| Formula | Space group | System | Theory | Result |
|---|---|---|---|---|
| α-quartz O2Si | P3_221 | N incorporated on the O sublattice neighboring S incorporated on the O sublattice (N_O–S_O), charge 0, C1 symmetry, atom: the defect's N, with 2 Si as neighbours | HSE06 at r2SCAN's lattice | Einstein wavenumber ν̃_E in the stiffest direction with the remaining atoms held fixed 1011 1/cm |
| wurtzite GaN | - | Cl incorporated on the N sublattice (Cl_N), charge +2, C3v symmetry, atom: the defect's Cl, with 4 Ga as neighbours | r²SCAN | Einstein wavenumber ν̃_E in the stiffest direction with the remaining atoms held fixed 273 1/cm; Einstein-oscillator wavenumber ν̃_E for one atom vibrating along its second-stiffest axis in an otherwise rigid lattice 268 1/cm; ν̃_E (softest axis, all other atoms fixed) 267 1/cm; highest local vibrational mode (LVM) frequency with only this atom allowed to move (72-site supercell, single-k-point sampling) 279 1/cm |